First-principles data

We ran r2SCAN+rVV10 on the (110) surface plane of IrCo2Ga intermetallic (space group F-43m, no. 216) (4.1 Å thick) (remark: doubtful) and found that its spin polarization near the Fermi level is -29.70 %. We ran r2SCAN+rVV10 on a Fe dopant on an Al site in γ-TiAl (space group P4/mmm, no. 123) (25% Fe doping) and found that its spin polarization near the Fermi level is 16.85 %, its total spin moment m_s of the cell is 1.232 μ_B and its max. atomic spin moment m_s is 2.543 μ_B.